Simulation summary

Compound, System, Functional, Remark, Result
α-cristobalite SiO2(101) surface with 4.9 single silanol groups per nm², "C atom (in C8H21HfN2O2; bonded to 3 H and C; one of 2 alike) of the adsorbed product of the step O-Hf(NEtMe)3* + glycol → O-Hf(NEtMe)2(OCH2CH2OH)* + HNEtMe (earlier: Hf(NEtMe)4 binds at O-H and loses NEtMe as HNEtMe), areal coverage of 0.61 per square nanometer", r²SCAN ΔSCF on r²SCAN+rVV10 geometries, not checked against measurements; the product may have lower forms, C 1s binding energy shift relative to C bonded to 3 H and one C in gas-phase Hf(NEtMe)4 -0.21 eV; initial-state part of the C 1s shift (relative to C bonded to 3 H and C in gaseous Hf(NEtMe)4) 0.40 eV; final-state (screening) part of the C 1s shift (relative to C bonded to 3 H and C in gaseous Hf(NEtMe)4) -0.61 eV
"InGaZnO4 (amorphous, quench rate = 270 K/ps)", "O atom (bonded to 2 In and 1 Zn; 3.99 Å from the defect) at interstitial H (charge -1; as H on metal; nearest metals In at 1.9 Å, In at 1.9 Å, Zn at 2.9 Å, Ga at 3.1 Å and Zn at 3.7 Å)", r²SCAN, such values missed their lab check; a learned potential made the glass; usually not the lowest form at this charge, ¹⁷O quadrupole coupling C_Q (eQV_zz/h) 5.30 MHz; EFG asymmetry parameter η 0.58